Simulation summary

amorphous 2:1:1 indium-gallium-zinc oxide, O atom (bonded to 3 In and 1 Zn; 2.83 Å from the defect) at an O vacancy (charge +2; the missing O was bonded to 4 In; nearest metals In at 2.1 Å, In at 2.2 Å, In at 2.6 Å, In at 2.9 Å and In at 3.5 Å) / HSE06 on r2SCAN geometries (remark: such values missed their lab check; a learned potential made the glass) / NQCC C_Q for ¹⁷O: 3.03 MHz
InGaZnO4 (amorphous, low density, 5.24 g/cm³), O atom (bonded to 3 In and 1 Zn; 3.64 Å from the defect) at an O vacancy holding one H (charge -1; as H on metal; the missing O was bonded to 2 Ga and 1 Zn; nearest metals Zn at 1.5 Å, Ga at 1.7 Å, Ga at 2.1 Å, In at 3.3 Å and In at 3.8 Å) / LAK on r2SCAN geometries (remark: such values missed their lab check; a learned potential made the glass; metals trap two of the electrons, and in HSE06 such forms are almost never as stable as charge +1) / NQCC C_Q for ¹⁷O: 3.41 MHz
wurtzite Al0.67Sc0.33N with 2.08% B on the cation sublattice, zero stress, single Al31Sc16BN48 SQS, lowest-energy unconstrained switching path found, 48 f.u. reversed / r2SCAN+rVV10 / transition-state volume per cation: 23.03 Å3 / c/a ratio in the transition-state geometry: 1.502 / computed VBM–CBM gap (at the transition state): 3.18 eV
wurtzite Al0.75Sc0.25N with 8.33% Ga on the cation sublattice, (0001) epitaxial film, biaxial strain of -3%, alloy modelled by one Al32Sc12Ga4N48 SQS, spatially uniform P reversal passing through hexagonal BN-like layers / r2SCAN+rVV10 (remark: not checked against measurements) / energy barrier to polarisation reversal, ΔE_b: 553.7 meV per formula unit / ΔE(reversed − initial), same dopant site occupancy: 5.7 meV per formula unit
gas-phase reaction Pb(OMe)4 → PbH(OMe)3 + HCHO / ωB97M(2)//PBE0-D3(BJ) (remark: not checked against measurements) / ΔrH(298 K): 54.8 kJ/mol
ZB Al0.75Sc0.25N:Hf,C (8.33% of cations replaced by Hf, 8.33% of anions by C), 0 GPa, Al32Sc12Hf4C4N44 quasirandom supercell, single configuration / r2SCAN (remark: not checked against measurements) / unit-cell edge length a: 4.559 Å
CCHCHC adsorbed on Ru(10-11) / optB88-vdW//rev-vdW-DF2 (remark: the same calculation in rev-vdW-DF2 missed its lab check) / formation energy relative to CH4(g) and H2(g): 3.04 eV
gaseous Si(SiCl3), name: (trichlorosilyl)silicon / PBE0-D3(BJ)//ωB97X-D3(BJ) (remark: not checked against measurements) / vertical ionization potential: 7.88 eV / AIE (cation rearranges): 7.48 eV / vertical electron affinity: 1.21 eV / adiabatic EA: 2.46 eV / VDE (anion): 2.91 eV
a-Si3N4 surface bearing 4.3 NH2 groups and 4.3 NH groups per nm², reaction Ru(dmbd)(CO)3 → RuC9H10O3(NH2)* (in which the surface's Si-N bond parts, with what it took from the surface in brackets; Ru(dmbd)(CO)3 = tricarbonyl(2,3-dimethylbutadiene)ruthenium), 1.16 nm² supercell, gas pressure 10 Pa / transition-state theory on optB88-vdW//r2SCAN+rVV10 (remark: r2SCAN+rVV10 missed its lab check on sticking probabilities; its edge-sharing tetrahedra may be unusually reactive; one patch of a glass that a learned potential made; the product can fall back, so it assumes a further step that takes 1 s; the slab has a lower form; with estimated vibrations) / log₁₀ of the net reaction rate per surface site (s⁻¹) at 150 °C, side reactions ignored: -14.3 / log₁₀ of the net reaction rate per surface site (s⁻¹) at 250 °C, side reactions ignored: -12.2 / log₁₀ of the net reaction rate per surface site (s⁻¹) at 350 °C, side reactions ignored: -11.5 / log₁₀ of the net reaction rate per surface site (s⁻¹) at 450 °C, side reactions ignored: -12.1
low quartz (silicon(IV) oxide), Si-site C, total magnetic moment 1 μB for q = +1 and 0 μB for q = 0 / HISS (remark: one vibration describes it poorly; such values missed their lab check) / effective mode energy in charge state +1, one-dimensional +1/0 configuration coordinate: 29 meV / mean number of phonons emitted (Huang–Rhys factor) on relaxing in charge state 0 from the charge +1 geometry: 41 / effective mode energy in charge state 0, one-dimensional +1/0 configuration coordinate: 72 meV / emission linewidth at 0 K for electron capture by the +1 charge state: 0.55 eV
isolated system of one neutral krypton atom and one neutral zirconium atom, lowest-energy state found, with respect to the isolated atoms / scalar-relativistic r2SCAN (remark: not checked against measurements; r2SCAN's free Zr atom has a configuration that isn't the lowest in CCSD(T)) / interaction potential at an internuclear distance of 1 Å: 196.1 eV / interaction potential at an internuclear distance of 1.1 Å: 133.1 eV / interaction potential at an internuclear distance of 1.2 Å: 91.40 eV / interaction potential at an internuclear distance of 1.3 Å: 62.35 eV / interaction potential at an internuclear distance of 1.4 Å: 42.92 eV / interaction potential at an internuclear distance of 1.5 Å: 29.77 eV
gaseous SbMe2Cl / PBE0-D3(BJ) / Sb-C bond length (central atom to ligand): 2.145 Å / Sb-Cl bond length (central atom to ligand): 2.370 Å / q_IAO of the central Sb: 0.88 e / Bader charge of the central Sb atom: 1.26 e
elemental silicon (Si) [Fd-3m], H on an interstitial site at the Frank sessile partial dislocation of interstitial type, Burgers vector 1/3⟨111⟩, line along ⟨110⟩, fault plane (111), core structure: 5/7 ring, with every atom fourfold, one defect per 15.4 Å of line / HSE06 on r2SCAN geometries (remark: the same calculation in r2SCAN missed its lab check) / defect–dislocation binding energy at midgap E_F, q = 0 at the core and q = +1 in the bulk, positive for attraction: 0.71 eV / defect–dislocation binding energy for q = +1, positive for attraction: 0.68 eV
gaseous HfCl4(NH3), name: amminetetrachlorohafnium / ωB97M-V without VV10//ωB97X-D3(BJ) (remark: not checked against measurements) / isotropic static electronic polarizability: 15.9 Å3
TiSi(210) surface reaction SiH2I* → SiHI* + H* (Si-terminated slab, cell edges b < c < a) / RPBE//rev-vdW-DF2 (remark: not checked against measurements) / energy change of the surface reaction, each species adsorbed on its own: 0.17 eV
single Zn atom on free-standing monolayer 1H-WS2 with a V_WS3 vacancy complex (one W and three neighbouring S, cut from the upper face), adsorbed state for incidence from below / r2SCAN+rVV10 / Bader charge of Zn: 0.52 e / atomic moment of zinc by Hirshfeld analysis: 0.00 μB / total magnetic moment: 0 μB / shortest zinc–sulfur distance: 2.32 Å / shortest zinc–tungsten distance: 2.67 Å
NF3 on non-crystalline Al2O3 with 7.2 F per nm², adsorbed as the whole molecule, 0.90 per square nanometre / HSE06-D3//r2SCAN+rVV10 (remark: not checked against measurements; partly dissociated, with a bond stretched by over 18%; one small patch, and a learned potential made the glass; the surface is metastable, as it has a lower form; at best metastable, as a reacted form is lower in r2SCAN+rVV10) / electronic adsorption energy ΔE_ads, exothermic negative: -0.19 eV
amorphous HfO2 film surface with an areal OH density of 6.7/nm², reaction O-H* + HfCp2Me2 → O-Hf(C5H5)2Me* + CH4 (HfCp2Me2 = bis(cyclopentadienyl)dimethylhafnium) at a full inhibitor layer of trimethoxy(propyl)silane (bound by Si(nPr)(OMe)3 + H* → SiC5H13O2* + CH4O; 2.5 per nm²), 1.19 nm² supercell, gas pressure 10 Pa / transition-state theory on HSE06-D3(BJ)//r2SCAN+rVV10 (remark: not checked against measurements; from a constrained structure, not a true saddle; one patch of a glass that a learned potential made; with estimated vibrations) / activation energy for reaction out of the adsorbed state from the Arrhenius equation at 250 °C: 3.70 eV / log10 of the surface reaction rate constant relative to the adsorbed state, k in s⁻¹, T = 250 °C: -24.4 / log10 of the reaction probability per surface collision at 250 °C: -36.3
WSi2 [I4/mmm], Sn on Si's site / r2SCAN / Bader charge on Sn: 0.25 e / μ(Sn): 0.0 μB / trace of the relaxation volume tensor: 9.4 Å3 / closest Sn-W contact: 2.66 Å / closest Sn-Si contact: 2.67 Å
reaction AlF* → Al* + F* on the Al/Ir-terminated IrAl(110) surface / RPBE//rev-vdW-DF2 (remark: this method puts whole depositions too far uphill) / energy change of the surface reaction, each species adsorbed on its own: 1.74 eV
aqueous cleavage of the Al-N bond of [Al(OH)3-NH2]⁻ (a cluster model of AlN in an alkali) by HF with H3O⁺, extra explicit H2O: 3, etchant: 1 mol/L, preassociated, pathway: metal binds incoming ligand first / PBE0-D3(BJ)/SMD//B3LYP-D4 (remark: this method missed its lab check; the metal has fewer neighbors than in many solids, so may react far more easily than its film; the metal may hold too few waters; ωB97M-V's barriers on metals are below measured ones) / Gibbs free energy barrier at 25 °C (largest rise from the reactants or any preceding minimum): 24.9 kJ/mol / log10(k_Eyring/s⁻¹) per bond at 25 °C with 1 mol/L pre-associated etchant: 8.4
isolated system of one neutral argon atom and one neutral molybdenum atom, lowest-energy state found, with respect to the isolated atoms / scalar-relativistic r2SCAN (remark: not checked against measurements) / interaction potential at an internuclear distance of 2 Å: 3.223 eV / interaction potential at an internuclear distance of 2.2 Å: 1.606 eV / interaction potential at an internuclear distance of 2.4 Å: 0.823 eV / interaction potential at an internuclear distance of 2.6 Å: 0.433 eV / interaction potential at an internuclear distance of 2.8 Å: 0.230 eV / interaction potential at an internuclear distance of 3 Å: 0.119 eV
few-layer MoSe2 (4 layers, stacking order AbA CaC AbA BaB), bottom-up stacking notation, uppercase anions / LDA (remark: not checked against measurements; the LDA lacks long-range dispersion) / binding energy per interface between layers: 13.12 meV/Å²
gaseous BF(OH), name: fluoro(hydroxo)boron / ωB97M-V//ωB97X-D3(BJ) / cation relaxation energy (E_relaxed − E_neutral geometry): -1.71 eV / anion energy change on optimisation from the neutral molecule's geometry: -0.29 eV